Calculations on Zn incorporated on the Si sublattice in 4H-silicon carbide (P6$_3$mc) (h configuration on the Si sublattice, M(q = +1) = 3 μ_B, M(q = 0) = 2 μ_B) with HSE06 (remark: the spin is unsure; such values missed their lab check) yield a full width at half maximum of the emission band at 0 K for electron capture at charge +1 of 0.36 eV.